Calculated properties

compound  symmetry  case  theory  result
Ag2O  P-3m1  on the lattice of Ti2O  r²SCAN  N(E) within ~0.2 eV of E$_{F}$ 0.526 states/eV per atom; average Fermi velocity 4.453 10⁵ m/s; unscreened plasma energy averaged over polarisation directions 5.304 eV; bare in-plane plasma frequency ω$_{p}$,ab 5.256 eV; ω$_{p}$ ∥ c 5.397 eV; (ρλ)_avg over directions 9.406 10⁻¹⁶ Ω m²
B32 LiAl  -  uniaxial strain ∥ [111]: -3%  PW91  N(E) within ~0.2 eV of E$_{F}$ 0.168 states/eV per atom; average Fermi velocity 5.666 10⁵ m/s; unscreened plasma energy averaged over polarisation directions 3.094 eV; ω$_{p}$ ∥ c 2.482 eV; (ρλ)_avg over directions 33.38 10⁻¹⁶ Ω m²; ρ$_{0λ}$ within the basal plane 27.59 10⁻¹⁶ Ω m²